Simulation summary

Sc₃SeS₂ (Immm, #71) by DFT-r2SCAN -> energy of formation -2.00 eV per atom
Na₇O₂(PO₄) (Cc, #9) by DFT-PBEsol -> energy of formation -1.76 eV per atom
Hf₂NiGe₂PS (P4/nmm, #129) by DFT-r2SCAN -> energy of formation -0.97 eV per atom
TaNi₄Zn (F4̄3m, #216) by DFT-r2SCAN -> energy of formation -0.22 eV per atom
Sc2In2C (P-3m1) by r2SCAN+rVV10 -> energy of formation -0.60 eV per atom
Na₃Ge₃TaSi₂O₁₄ (P1, #1) by DFT-r2SCAN -> energy of formation -2.39 eV per atom
FrCsS (P4/nmm, #129) by rev-vdW-DF2 -> energy of formation -1.06 eV per atom
inverse Heusler Mn₂CoSi by DFT-r2SCAN -> energy of formation -0.31 eV per atom
MoNi₁₄Si (Pmmm, #47) by DFT-r2SCAN -> energy of formation -0.04 eV per atom
Rb₂MgS₃ (P1̄, #2), spin-paired calculation by r2SCAN+rVV10 -> energy of formation -1.28 eV per atom
Rb₂Sr₂GeNb₂O₁₀ (I4mm, #107) by DFT-r2SCAN -> energy of formation -2.68 eV per atom
Nb₃₂Ge₁₅B (Cm, #8) by DFT-PBEsol -> energy of formation -0.48 eV per atom
Ag₂In₂GeSe₆ (Cc, #9) by r2SCAN+rVV10 -> energy of formation -0.45 eV per atom
TbPtGe (Pnma, #62) by DFT-r2SCAN -> energy of formation -1.24 eV per atom
YHfN₂ (P6₃/mmc, #194) by DFT-r2SCAN -> energy of formation -1.87 eV per atom
Ti3Co4Cu (R-3m) by DFT-r2SCAN -> energy of formation -0.28 eV per atom
Te₂SO₇ (Pmn2₁, #31) by r2SCAN+D4 -> energy of formation -1.25 eV per atom
PbHfS₃ (R3c, #161) by DFT-r2SCAN -> energy of formation -1.29 eV per atom
GdY₂Sc₃O₆(O₂)₃ (P1, #1) by DFT-r2SCAN -> energy of formation -3.15 eV per atom
LaNd₂TaO₇ (Pnma, #62) by DFT-HSE06 -> energy of formation -3.45 eV per atom
W₂P (P4/nmm, #129) by DFT (LDA) -> energy of formation -0.22 eV per atom
Sr₇Cu₁₆PdO₂₄ (Pmm2, #25) by r2SCAN+U -> energy of formation -1.43 eV per atom
SrLu₂Y₉Zn₂S₁₀ (P4/nmm, #129) by DFT-r2SCAN -> energy of formation -1.91 eV per atom
CsAu₄Sb₁₂ (Im3̄, #204) by DFT-r2SCAN -> energy of formation -0.08 eV per atom